DFT results

r²SCAN+U gives Mn3OF8 (space group P-1) an onset of opposite-spin states below the top of the valence band of 1.29 eV and an absolute difference between majority- and minority-spin CBM energies of 1.94 eV.
r²SCAN+U gives RbK2PuI6 (space group R3) an onset of opposite-spin states below the top of the valence band of 0.42 eV and an absolute difference between majority- and minority-spin CBM energies of 1.76 eV.
r2SCAN gives Cr(Se<sub>2</sub>O<sub>5</sub>)(SeO<sub>4</sub>) (space group Cc, no. 9) an onset of opposite-spin states below the top of the valence band of 0.47 eV and an absolute difference between majority- and minority-spin CBM energies of 1.58 eV.
r²SCAN+rVV10 predicts that C14H24Cu2O18 (space group P-1) has an onset of opposite-spin states below the top of the valence band of 0.05 eV and an absolute difference between majority- and minority-spin CBM energies of 0.92 eV.
r²SCAN+U predicts that BiMnWO<sub>6</sub> (space group Cc, no. 9) has an onset of opposite-spin states below the top of the valence band of 0.32 eV and an absolute difference between majority- and minority-spin CBM energies of 0.64 eV.
r²SCAN+U predicts that Ni<sub>15</sub>Ti<sub>4</sub>O<sub>24</sub> (space group P-3m1, no. 164) has an onset of opposite-spin states below the top of the valence band of 0.27 eV and an absolute difference between majority- and minority-spin CBM energies of 0.02 eV.
r²SCAN+U+rVV10 gives TlTi<sub>2</sub>Br<sub>6</sub> (space group C2/m, no. 12) an onset of opposite-spin states below the top of the valence band of 1.57 eV and an absolute difference between majority- and minority-spin CBM energies of 1.56 eV.
r²SCAN+U gives Cs<sub>2</sub>CrCl<sub>5</sub>·4H<sub>2</sub>O (space group C2/c, no. 15) an onset of opposite-spin states below the top of the valence band of 0.30 eV and an absolute difference between majority- and minority-spin CBM energies of 0.94 eV.